* La2PtCuGe4 (Amm2, orthorhombic), (010) slab, t_film = 8.7 Å: HSE computed electronic band gap 0.0 eV
* Ir2CuPd (F222, orthorhombic): mBEEF computed electronic band gap 0.0 eV
* beta-TeI, two-dimensional structure, 2-layer: HSE06+D3(BJ) computed electronic band gap 1.6 eV; vs experiment: bulk TeI (β, C2/m): band gap 0.78 eV (single crystal, thermal gap from conductivity, electrical conductivity vs temperature)
* LaRhPdGa2 (P4/nmm, tetragonal), (100) slab, t_film = 8.7 Å: HSE computed electronic band gap 0.0 eV
* BaSr2Ag6 (P6/mmm, hexagonal), (10-10) slab, t_film = 21.4 Å: HISS computed electronic band gap 0.0 eV
* La3Pd2CuAl3 (P-62m), (10-10) surface, 6.3 Å film: HSE computed electronic band gap 0.0 eV
* V8Sn (I4/mmm, tetragonal), (101) slab, t_film = 8.6 Å: HISS computed electronic band gap 0.0 eV
* ScSH (P-6m2, hexagonal), (11-20) slab, t_film = 5.2 Å: TASK computed electronic band gap 1.9 eV
* ordered W0.5Mo0.5 (Amm2, orthorhombic), (010) slab, t_film = 8.9 Å: HSE computed electronic band gap 0.0 eV
* Fe2S3N (Pm): PBEsol+DMFT computed electronic band gap 0.0 eV
* HfCu2In (Fm-3m), (110) surface, 4.5 Å film: HSE computed electronic band gap 0.0 eV
* SmPt2Ge2 (P4/nmm, tetragonal): HSE computed electronic band gap 0.0 eV
* SrAg2GaS4 (I-42m, tetragonal), (100) slab, t_film = 16.8 Å: HSE computed electronic band gap 0.0 eV
* CaPdIn4 (Cmcm): HSE computed electronic band gap 0.0 eV
* InPd4Sb3, film, in (010) orientation,, ca. 11 Å thick, in the ordered crystal's own setting, outermost Sb sites occupied by P: HSE computed electronic band gap 0.0 eV
* In2Te3 (R-3c, rhombohedral), (10-11) slab, t_film = 6.1 Å: r²SCAN computed electronic band gap 0.9 eV; vs experiment: bulk In2Te3 (F-43m): band gap 1.0 eV (298 K)
* Ba4HfZrO8 (Cmmm): r²SCAN computed electronic band gap 3.8 eV
* In3Te (Pnma, orthorhombic), (110) slab, t_film = 8.8 Å: HSE computed electronic band gap 0.0 eV
* BaAl2Sn2 (P4/nmm, tetragonal), (100) slab, t_film = 10.1 Å: r2SCAN+SOC computed electronic band gap 0.0 eV
* TiV6Mn2 (C2/m, monoclinic), (100) slab, t_film = 13.2 Å: GGA-PBEsol computed electronic band gap 0.0 eV
* Fe2GeO5 (Cmcm, orthorhombic), (001) slab, t_film = 9.4 Å: HSE (remark: doubtful) computed electronic band gap 1.9 eV
* Mn5Co (P-62m), (10-10) surface, 14.7 Å film: GGA-PBEsol computed electronic band gap 0.0 eV
* ordered Ta0.75Nb0.25P (Imm2, orthorhombic), (100) slab, t_film = 8.2 Å: HSEsol computed electronic band gap 0.0 eV
* HfO2 (Pca2_1, orthorhombic), (110) slab, t_film = 10.9 Å: GGA-PBEsol computed electronic band gap 3.9 eV; vs experiment: bulk HfO2 (monoclinic, P21/c): band gap 5.8 eV